Calculated properties

r²SCAN predicts that the neutral point defect V_{N} (site 2 of 3) in Sc4InN5 in R-3m (30-atom host supercell, chemical potentials taken from the elemental phases) has a defect formation enthalpy ΔHf of 2.36 eV.

GGA-PBEsol gives the neutral point defect Nb_{Ti} in TiNbSi4 in Amm2 (30-atom host supercell, chemical potentials taken from the elemental phases) a defect formation enthalpy ΔHf of 0.61 eV.

GGA-PBE predicts that the neutral point defect V_{Si} (site 2 of 2) in GeSi3O8 in C2 (24-atom host supercell, chemical potentials taken from the elemental phases) (remark: doubtful: it includes the strain energy of another functional's geometry) has a defect formation enthalpy ΔHf of 15.52 eV.

r²SCAN gives the neutral point defect He_{i} in Si2C3 in I-4m2 (supercell size: 50 atoms, chemical potential limit: C-rich) a defect formation enthalpy ΔHf of 3.40 eV.